DFT results

According to r2SCAN, an In atom (neighbours O at 2.03, 2.10, 2.15 and 2.23 Å; H at 1.83 Å; nearest metal Ga at 2.96 Å; 1.83 Å from the defect) at an O vacancy holding one H (charge +1; as H on metal; the missing O was bonded to 3 In; nearest metals In at 1.9 Å, In at 2.1 Å, In at 2.1 Å, Zn at 3.2 Å and Zn at 3.4 Å) in amorphous InGaZnO4 with a low mass density of 4.75 g cm⁻³ (remark: not checked against measurements; a learned potential made the glass; without the cell's charged background, about 0.2 eV higher per unit of positive charge; with the core hole its sign may differ) has an initial-state In 1s core-level shift (CLS) from the mean In binding energy in the defect-free film of 0.10 eV and an In 1s binding energy shift in the initial-state approximation, relative to the same atom without the defect of 0.51 eV.
At the r2SCAN level, an In atom (bonded to 6 O; 3.38 Å from the defect) at interstitial H (charge -1; as H on metal; nearest metals Ga at 1.7 Å, In at 1.7 Å, Ga at 2.6 Å, In at 2.9 Å and In at 3.4 Å) in amorphous In-Ga oxide (In:Ga = 3:1) (remark: not checked against measurements; a learned potential made the glass; usually not the lowest form at this charge; includes a lasting rearrangement of the glass; without the cell's charged background, about 0.2 eV higher per unit of positive charge; with the core hole its sign may differ) shows an initial-state In 1s core-level shift (CLS) from the mean In binding energy in the defect-free film of -0.13 eV and an In 1s binding energy shift in the initial-state approximation, relative to the same atom without the defect of -0.05 eV.